DFT results

Formula, Space group, Case, Functional, Electron work function [eV]
PtTe, #131, "(101) face, thickness t = 13.6 Å", optB88-vdW, 4.95
tungsten digermanide, -, "(101)-oriented slab, roughly 12 Å in thickness, outermost Ge sites occupied by As", LDA, 4.96